Computed values

At the DFT-LDA level, the P21/c monoclinic phase of HfO2 with Ba dopants at 6.25% of cation sites and charge-neutralizing O vacancies at 3.12% of sites (Hf30Ba2O62 SQS supercell, one configuration, matched to the polar phase's (111) plane at 0% biaxial strain, own lowest-energy orientation) (remark: not checked against measurements; the monoclinic phase is strongly distorted) shows a one third of the trace of the static dielectric tensor at fixed strain of 35.9, an εr,⊥ (static, clamped), long axis ~55° and twofold axis ~55° to the film's normal, normal within its acute angle of 28.1, an orientationally averaged ε∞ of 4.93, a smallest eigenvalue of the static εr tensor at zero strain change of 17.6, an intermediate principal static dielectric constant at constant strain of 22.9 and a maximum principal static dielectric constant, strain-clamped of 67.3.